KTiTe$_{2}$ (R3m, #160) by PBEsol => formation energy -0.83 eV per atom
cobalt digermanide (C2/m, #12) by r2SCAN => formation energy 0.04 eV per atom
Ti3Co4 (I4/mmm) by BEEF-vdW => formation energy -0.18 eV per atom
HfZrCN (P4mm, #99) by PBEsol => formation energy -1.49 eV per atom
Co$_{7}$Pd (P$\bar{6}$m2, #187) by TM (remark: doubtful: it includes the strain energy of another functional's geometry) => formation energy 0.04 eV per atom
YScPt$_{2}$ (P4/mmm, #123) by r2SCAN => formation energy -1.30 eV per atom
V5Ta (P-62m) by r2SCAN-L => formation energy 0.29 eV per atom
WOs$_{3}$P$_{6}$Sb$_{2}$ (Cm, #8) by PBEsol => formation energy -0.04 eV per atom
CeFe2Mg3 (P6/mmm) by PBEsol (remark: doubtful) => formation energy 0.36 eV per atom
Cd$_{3}$PbTe$_{4}$ (Pm$\bar{3}$m, #221) by PBEsol => formation energy -0.26 eV per atom
Cu$_{2}$HgSiSSe$_{3}$ (Cm, #8) by r2SCAN => formation energy -0.39 eV per atom
TiNbCo$_{3}$Al$_{3}$ (Pmm2, #25) by LDA (remark: doubtful: it includes the strain energy of another functional's geometry) => formation energy -0.23 eV per atom